When CsSb [P212121] is calculated with r2SCAN+rVV10 (remark: without LO-TO splitting), the highest Γ-point phonon frequency is 153 cm^-1.
When LuRu3O9 [#11] is calculated with r2SCAN meta-GGA (remark: has imaginary modes; without LO-TO splitting), the highest Γ-point phonon frequency is 798 cm^-1.
When MoSi2O6 [#15] is calculated with r2SCAN+U (remark: has imaginary modes; without LO-TO splitting), the highest Γ-point phonon frequency is 1125 cm^-1.
We ran r2SCAN meta-GGA on AgPd2F5 [#12] (remark: without LO-TO splitting) and found that its highest Γ-point phonon frequency is 518 cm^-1.
When Sr2CoF6 [P21/c] is calculated with r2SCAN+U (remark: without LO-TO splitting), the highest Γ-point phonon frequency is 442 cm^-1.
When weberite (Na2MgAlF7) is calculated with r2SCAN meta-GGA (remark: without LO-TO splitting), the highest Γ-point phonon frequency is 656 cm^-1.
When Pd3In [#221] is calculated with r2SCAN meta-GGA (remark: without LO-TO splitting), the highest Γ-point phonon frequency is 196 cm^-1.
When AgCoF3 [P-1] is calculated with r2SCAN+U (remark: without LO-TO splitting), the highest Γ-point phonon frequency is 430 cm^-1.